Computed values

- NiGeC in F4̄3m, no. 216, lattice fixed to that of NiSiC: DFT (PBEsol) mean nearest-neighbour distance 2.167 Å, average nearest-neighbor distance at the 4-coordinate Ge site 2.167 Å
- VW₂NbS₈ in Pmm2, no. 25, under biaxial strain of +1.6% in the (010) plane, other dimensions fixed: PBE+D3(BJ) mean nearest-neighbour distance 2.406 Å, minimum first-shell distance around S 2.376 Å, d_max from S to its first coordination shell 2.451 Å
- Ru₂Si₅ in P4/mmm, no. 123, lattice fixed to that of Fe₂Si₅: DFT (PBE) mean nearest-neighbour distance 2.298 Å, mean distance between the Ru site and its first-shell neighbors 2.477 Å
- ZrTiO₄ in Pmn2₁, no. 31, under biaxial strain of -1.5% in the (001) plane, other dimensions fixed: DFT (PBE) mean nearest-neighbour distance 1.990 Å, minimum first-shell distance around Ti 1.931 Å, d_max from Ti to its first coordination shell 2.018 Å
- CoNi₃ in R3̄m, no. 166, [0001] axis strained by -1.5%, remaining dimensions unchanged: DFT (PBEsol) mean nearest-neighbour distance 2.422 Å, minimum first-shell distance around Co 2.417 Å, d_max from Co to its first coordination shell 2.444 Å
- SnSe₂ in P6₃mc, no. 186, lattice fixed to that of SnS₂: r²SCAN+D3(BJ) mean nearest-neighbour distance 2.656 Å, average nearest-neighbor distance at the 3-coordinate Se site 2.657 Å
- FePt₃ in P4/mmm, no. 123, under biaxial strain of +1.5% in the (001) plane, other dimensions fixed: DFT (PBEsol) mean nearest-neighbour distance 2.740 Å, minimum first-shell distance around Fe 2.740 Å, d_max from Fe to its first coordination shell 2.775 Å
- wurtzite GaP in P63mc, +3.6% shear strain between [0001] and [11-20]: DFT (PBEsol) mean nearest-neighbour distance 2.344 Å, minimum first-shell distance around P 2.344 Å, d_max from P to its first coordination shell 2.363 Å
- MoReS₄ in Pm, no. 6, [100] axis strained by +1%, remaining dimensions unchanged: r²SCAN+D3(BJ) mean nearest-neighbour distance 2.383 Å, minimum first-shell distance around S 2.366 Å, d_max from S to its first coordination shell 2.459 Å
- As2Se3, sheet, on the lattice of As2S3: DFT (PBEsol) mean nearest-neighbour distance 2.396 Å, thickness between the outermost atoms 2.924 Å, average nearest-neighbor distance at the 2-coordinate Se site 2.427 Å
- Sn2Ge2P2IBr, sheet, +1.5% biaxial strain in its plane: DFT (PBEsol) mean nearest-neighbour distance 2.601 Å, thickness between the outermost atoms 9.002 Å, minimum first-shell distance around P 2.389 Å, d_max from P to its first coordination shell 2.692 Å
- Pt2Al3 in P-3m1, on the lattice of Pt2Ga3: DFT (PBE) mean nearest-neighbour distance 2.565 Å, mean distance between the Al site and its first-shell neighbors 2.813 Å
- NbSnTe₄, nanosheet: DFT (PBE) mean nearest-neighbour distance 2.838 Å, thickness between the outermost atoms 3.511 Å, unit-cell parameter a 3.758 Å, cell parameter along the b axis 7.414 Å, average nearest-neighbor distance at the 3-coordinate Te site 2.910 Å
- Ga₂S₂Se in Imm2, no. 44, under biaxial strain of +2.4% in the (100) plane, other dimensions fixed: DFT (PBE) mean nearest-neighbour distance 2.375 Å, minimum first-shell distance around Ga 2.374 Å, d_max from Ga to its first coordination shell 2.386 Å
- Ru₂CoNi in P4/mmm, no. 123, lattice fixed to that of Fe₂CoNi: DFT (PBE) mean nearest-neighbour distance 2.467 Å, average nearest-neighbor distance at the 14-coordinate Ru site 2.636 Å
- Ge5SiN8 in Pm, +2.25% uniaxial strain along [010], other dimensions held: DFT (PBE) mean nearest-neighbour distance 1.831 Å, minimum first-shell distance around Si 1.752 Å, d_max from Si to its first coordination shell 1.818 Å